* the gas-phase reaction GaBr3(AsH3) → GaBr3 + AsH3: ωB97M(2)//PBE0-D3(BJ) (remark: this method missed its lab check) DH_298 (bond dissociation enthalpy) 48.9 kJ/mol
* gas-phase reaction PCl2(hmds) → PCl2 + hmds, hmds: bis(trimethylsilyl)amido: PBE0-D3(BJ) (remark: not checked against measurements) DH_298 (bond dissociation enthalpy) 347.2 kJ/mol, reaction entropy change at 298 K, 1 bar 222 J/(mol K)
* gas-phase reaction Sb(NH2)3 → Sb(NH2)2 + NH2: CCSD(T)//PBE0-D3(BJ) (remark: not checked against measurements) DH_298 (bond dissociation enthalpy) 287.8 kJ/mol
* the gas-phase reaction PMe2(NH2) → PMe2 + NH2: ωB97M(2)//PBE0-D3(BJ) (remark: not checked against measurements) DH_298 (bond dissociation enthalpy) 346.5 kJ/mol
* the gas-phase reaction CoCl2(py) → CoCl2 + pyridine, py: pyridine: ωB97M-V//PBE0-D3(BJ) (remark: this method missed its lab check) DH_298 (bond dissociation enthalpy) 120.4 kJ/mol, G(products) − G(reactants) at 298 K and 1 bar 78 kJ/mol, G(products) − G(reactants) at 500 K and 1 bar 47 kJ/mol, G(products) − G(reactants) at 700 K and 1 bar 16 kJ/mol
* gas-phase reaction TiF2Cl2 → TiF2Cl + Cl: ωB97M(2)//PBE0-D3(BJ) DH_298 (bond dissociation enthalpy) 383.6 kJ/mol
* gas-phase reaction RuI3 → RuI2 + I: r2SCAN-D4//PBE0-D3(BJ) (remark: not checked against measurements; spin-orbit coupling is treated only roughly) DH_298 (bond dissociation enthalpy) 192.5 kJ/mol
* gas-phase reaction GaCl2(Me-amd) → GaCl2 + Me-amd, Me-amd: N,N'-dimethylacetamidinato: ωB97M-V//PBE0-D3(BJ) (remark: not checked against measurements; unsure, as CCSD(T) disagrees) DH_298 (bond dissociation enthalpy) 397.0 kJ/mol, G(products) − G(reactants) at 298 K and 1 bar 345 kJ/mol, G(products) − G(reactants) at 500 K and 1 bar 306 kJ/mol, G(products) − G(reactants) at 700 K and 1 bar 268 kJ/mol